Simulation summary

Calculations on Cu₃Y₅ (space group P4/mmm) with r2SCAN yield an energy width ΔE of the hyperbolic window of 0.00 eV and a mean ε2 over 800–2500 nm (interband only, no Drude term) of 36. With r2SCAN, we obtain for Ga₂CuY (space group Cmcm) an energy width ΔE of the hyperbolic window of 0.00 eV and a mean ε2 over 800–2500 nm (interband only, no Drude term) of 24. Calculations on AlAgLa₂ (space group P4/mmm) with r2SCAN yield an energy width ΔE of the hyperbolic window of 0.00 eV and a mean ε2 over 800–2500 nm (interband only, no Drude term) of 34. With r2SCAN+rVV10, we obtain for BiSnPdBa (space group Cmcm) an energy width ΔE of the hyperbolic window of 0.00 eV and a mean ε2 over 800–2500 nm (interband only, no Drude term) of 27.